Calculated properties

With PBEsol ΔSCF on r2SCAN+rVV10 geometries, we obtain for an F atom (bonded to Si of the surface; F-surface Si 1.60 Å) of reacted NF3 (split into N (on Si) and 3 × F (on Si)) on clean (100) surface of silicon with p(2×2) ordering of buckled dimers (adsorption density 0.85 nm⁻²) (remark: not checked against measurements; other products may be lower) a F 1s core-level shift with respect to N-bound F in gaseous NF3 of -4.37 eV.

Calculations on an F atom (in F5Mo; bonded to Mo, and to Ti of the surface; F-Mo 1.99 Å, F-surface Ti 2.12 Å) of reacted MoF6 (split into F5MoO (with O from the slab, on Ti) and F (on Ti)) on hydroxylated anatase TiO2(001) surface (4.7 terminal OH/nm²) (adsorption density 0.78 nm⁻²) with HSE06 ΔSCF on r2SCAN+rVV10 geometries (remark: not checked against measurements; the real surface's full reconstruction is left out; other products may be lower) yield a F 1s core-level shift with respect to Mo-bound F in gaseous MoF6 of -1.53 eV.